Computed values

Compound & Space group & Case & Method & Remark & Result \\
\hline
post-perovskite NaCoF$_3$ & - & (110)-oriented surface, 5.7 Å film & r2SCAN+rVV10 & - & conduction band minimum below the vacuum level 3.21 eV \\
orthorhombic intermetallic TiCuAl$_6$ & Cmmm, No. 65 & neutral Cu antisite on the Ti site, 32-atom cell & DFT-HSE06 & - & density of states N(E) averaged over approximately E$_F$ ± 0.4 eV 0.299 states/eV per atom \\
tetragonal manganese iron fluoride (MnFe$_2$F$_8$) & I$\bar{4}$2m, No. 121 & (101)-oriented surface, 13.0 Å film & HISS & not the ground state & computed electronic band gap 3.52 eV \\
trigonal Hf$_4$CN$_3$ & P$\bar{3}$m1, No. 164 & (10$\bar{1}$0)-oriented surface, 10.9 Å film & vdW-DF2 & - & density of states N(E) averaged over approximately E$_F$ ± 0.2 eV 0.314 states/eV per atom \\
SrNi2F6 & C2/m & - & r2SCAN+rVV10 & - & total magnetic moment per atom 0.44 μ_B/atom \\
monoclinic sodium strontium lanthanum sulfide (NaSr$_2$LaS$_4$) & P2/m, No. 10 & neutral missing S atom (next to 2 La, 1 Na and 3 Sr), 32-atom cell, from the pure elements & MACE-MPA-0 (machine-learned potential) & - & formation energy E$_f$ 4.54 eV \\
trigonal intermetallic AgZnIn & P3m1, No. 156 & In-site Sn, 1 in 9 & DFT-r2SCAN & - & density of states N(E) averaged over approximately E$_F$ ± 0.4 eV 0.311 states/eV per atom \\
Cu3SbTe2S2 & P1 & - & DFT-r2SCAN & - & density of states N(E) averaged over approximately E$_F$ ± 0.4 eV 0.354 states/eV per atom; enthalpy of mixing ΔH$_{mix}$ from the I$\bar{4}$2m end members Cu$_3$SbS$_4$ and Cu$_3$SbTe$_4$ 23.68 meV per atom \\
RbKAuAs & Ama2 & (110) surface, 7.3 Å film & vdW-DF3-opt1 & - & workfunction 2.68 eV \\
Mg3Pd & P63/mmc & (11-20) surface, 4.6 Å film & DFT-r2SCAN & doubtful & density of states N(E) averaged over approximately E$_F$ ± 0.2 eV 0.400 states/eV per atom \\
hexagonal Laves phase NbCr$_2$ & - & (10$\bar{1}$0)-oriented surface, 8.4 Å film & DFT-r2SCAN & - & density of states N(E) averaged over approximately E$_F$ ± 0.2 eV 1.019 states/eV per atom \\
SrHOI & Pnma & - & r2SCAN+rVV10 & doubtful: it includes the strain energy of another functional's geometry & enthalpy of formation -2.17 eV atom⁻¹ \\
half-Heusler TiRhSb & - & - & BEEF-vdW & without LO-TO splitting & highest phonon wavenumber at q = 0 (without LO–TO splitting) 219 cm⁻¹ \\
In3GaSb4Se4Te8 & Pm & - & r2SCAN+D3(BJ) & - & volume per atom 30.1 Å^3/atom \\
Pt2Pd3 & I4/mmm & Li substituting for Pd (next to 8 Pd and 4 Pt), 1 in 15 & SOGGA & - & density of states N(E) averaged over approximately E$_F$ ± 0.4 eV 1.517 states/eV per atom \\
BaAu2GeS2Se2 & P21212 & - & DFT-PBEsol & - & photon energy at which the absorption coefficient reaches 10 μm⁻¹ 2.039 eV; 589 nm reflectivity 33.49 %; index of refraction n for 589 nm light 3.642; k (589 nm) 0.596; index of refraction n for 193 nm light 1.812; k (193 nm) 1.987 \\
TaVGe & P-62m & - & DFT-PBEsol & - & second-order elastic constant C$_{13}$ 164.1 GPa; second-order elastic constant C$_{33}$ 242.2 GPa; second-order elastic constant C$_{44}$ 132.2 GPa; largest single-site spin moment (m$_{max}$) 0.882 μ_B; VRH Poisson's ratio 0.301; polycrystalline longitudinal elastic wave velocity v$_l$ 5.366 km/s \\
tetragonal intermetallic Co$_8$Cu & I4/mmm, No. 139 & - & DFT-r2SCAN & - & total magnetic moment per atom 1.62 μ_B/atom \\
ZrSnTe4 & - & sheet & HSE12s & doubtful: this k-mesh is coarse for a metal & workfunction 5.54 eV \\
CoNi4 & I4/m & (001) surface, 3.5 Å film & DFT-HSE06 & doubtful: the cells may be in different spin or electronic states, so their differences needn't come from the stated change & total magnetic moment per atom 1.21 μ_B/atom \\
NiFe2Se4 & C2/m & (001) surface, 10.4 Å film & DFT-r2SCAN & doubtful & surface energy 0.80 J m⁻² \\
tetragonal strontium hafnium zirconium oxide (Sr$_2$HfZrO$_6$) & I4/m, No. 87 & - & DFT-PBEsol & - & highest Gamma-point phonon wavenumber of the calculated cell 813.1 cm⁻¹ \\
RuRb$_2$Cl$_5$Br & I4mm & (100) facet, slab thickness = 14.1 Å & HSEsol & - & largest single-site spin moment (m$_{max}$) 1.544 μ_B \\
tetragonal sodium magnesium aluminum selenide (NaMg$_2$AlSe$_4$) & I$\bar{4}$2m, No. 121 & (100)-oriented surface, 6.3 Å film & BLYP+D3 & doubtful: it includes the strain energy of another functional's geometry & surface energy 0.88 J m⁻² \\